Computed values

Task: estimate the PBEsol ΔSCF on r2SCAN+rVV10 geometries result for a surface Ru atom (bonded to 9 Ru, and to N and Al of the adsorbate; 0.1 Å above the adsorbate-free surface's top heavy atom; one of 3 alike) beside intact adsorbed Al(NMe2)3 on bare Ru(0001) surface (surface concentration Γ = 0.99 nm⁻²) (remark: its lab check passed, but had no case like this).
Answer: core-level Ru 3d5/2 binding energy (from the Fermi level, calibrated to one measured line) 279.80 eV and core-level Ru 3d5/2 binding-energy shift (relative to the substrate's own line) -0.19 eV

Task: estimate the PBEsol ΔSCF on r2SCAN+rVV10 geometries result for a surface Ru atom (bonded to H, 6 Al and 4 Ru, and to C and Zn of the adsorbate; 0.2 Å above the adsorbate-free surface's top heavy atom; one of 2 alike) beside intact adsorbed ZnEt2 on clean RuAl(110) (surface concentration Γ = 1.00 nm⁻²) (remark: its lab check passed, but had no case like this; its calibration, in a metal, may not carry over; at best metastable, as a reacted form is lower).
Answer: core-level Ru 3d5/2 binding energy (from the Fermi level, calibrated to one measured line) 278.97 eV